Simulation summary

Ge–Si bond cleavage in GeH2F-SiH3 (a cluster model of SiGe) by OH⁻ in aqueous solution (3 additional explicit water molecules, 1 M etchant, associative mechanism) was studied in ωB97M-V/C-PCM//B3LYP-D4 (remark: this method missed its lab check; ωB97M-V's barriers for Ge and SiGe are far above those from measured etch rates), where its Gibbs free energy barrier at 25 °C (largest rise from the reactants or any preceding minimum) equals 91.7 kJ mol⁻¹ and its lg(k/s⁻¹) per bond from Eyring theory at 25 °C and c(etchant) = 1 mol/L equals -3.3. an extra Y atom in H-free amorphous silicon oxycarbide with 9% C (ε_F = E_g/2, referenced to the VBM) was studied in r²SCAN+rVV10 on r²SCAN geometries (remark: not checked against measurements; the glass is a bond-switching model), where its lowest-energy charge state equals 1 e. The band of the O-H stretch of hydrogen-bonded OH bonded to Si (the lower in wavenumber of 2 such; one mode per cell) at the reacting site before the step O-H* + O-Si(nPr)Cl2* → (O)2Si(nPr)Cl* + HCl (earlier: Si(nPr)Cl3 binds at O-H and loses Cl as HCl) on amorphous SiO2 with 4.1 OH per nm² (1.5 nm² cell) was studied in r²SCAN+rVV10 (remark: one small patch, and a learned potential made the glass), where its mean bond distance of the stretching bonds equals 0.977 Å, its bond-parallel Cartesian force constant k_∥ between the two bonded atoms equals 41.7 eV/Å² and its H···O hydrogen-bond length equals 1.69 Å. Within r²SCAN ΔSCF on r²SCAN+rVV10 geometries, a surface O atom (bonded to H and 2 Al, and to Al of the adsorbate; donating 2 H bonds to O; level with the adsorbate-free surface's top heavy atom; one of 2 alike) beside the adsorbed product of the step O-AlMe(OiPr)* + O3 → O-Al(OiPr)(OOOMe)* (earlier: AlMe2(OiPr) monomer binds at O-H and loses Me as CH4) on hydroxylated α-Al2O3(0001), with 15.3 bridging OH per nm² (coverage 0.73 per nm²) (remark: its lab check passed, but had no case like this; the product may have lower forms) is found to have an O 1s binding energy (referenced to the vacuum level of the adsorbate-free surface, calibrated to one measured line) of 536.06 eV, an O 1s relative binding energy (substrate line set to zero) of 1.82 eV, an initial-state term of ΔE_B(O 1s) relative to the substrate line of 1.22 eV and a relaxation contribution to the O 1s chemical shift with respect to the substrate peak of 0.60 eV. Within r²SCAN + harmonic transition-state theory, S migration by the interstitial mechanism in Al (Fm-3m) (under 1 bar of S2, as if the solution stayed dilute and no compound formed) (remark: not checked against measurements; the barrier differs much at the rougher settings that chose the path) is found to have a log₁₀ of the permeability Φ (atoms m⁻¹ s⁻¹) at 100 °C of -8.8, a log₁₀ of the permeability Φ (atoms m⁻¹ s⁻¹) at 400 °C of 3.0 and a log₁₀ of the permeability Φ (atoms m⁻¹ s⁻¹) at 800 °C of 8.6. Molybdenum at an interstitial site (Mo_i) in gallium monoarsenide (total magnetic moment 2 μB for q = +2 and 1 μB for q = +1) was studied in DD-r²SCAN, where its configuration coordinate displacement ΔQ for the +2/+1 transition equals 2.57 amu^½ Å and its maximum atomic displacement between charge states +2 and +1 equals 0.12 Å. Within PBEsol on HSE06 geometries, a nitrogen–manganese defect pair (N_i–Mn_Ga) in gallium mononitride (charge 0, spin 5/2, about C1 symmetry, nucleus: Ga with 4 N at 1.92 to 1.96 Å, 3.13 Å from the atom with the most spin) (remark: a state with opposed spins is lower; not HSE06's ground state; the isotropic part lacks core polarization) is found to have a Fermi contact term for ⁶⁹Ga of 15.0 MHz and an axial hyperfine coupling constant b of ⁶⁹Ga (with A∥ = a + 2b) of 0.83 MHz. Within BEEF-vdW + harmonic transition-state theory on rescaled rev-vdW-DF2 geometries and vibrations, upward diffusion of subsurface oxygen at the Al/Ir-terminated (110) facet of IrAl (O_sub → O_ads between lowest-energy sites, starting depth ≤ 2.15 Å, weakest-bound of 3 adatoms per cell (5.9 nm⁻²), the rest coadsorbed) (remark: not checked against measurements; metastable, as a structure with another adatom moved lies lower; rough, as the saddle is mainly a motion of other atoms; the saddle leads to a state with another adatom moved) is found to have a decadic logarithm of the 200 °C rate coefficient in s⁻¹ of 12.5, a decadic logarithm of the 300 °C rate coefficient in s⁻¹ of 12.6 and a decadic logarithm of the 400 °C rate coefficient in s⁻¹ of 12.7.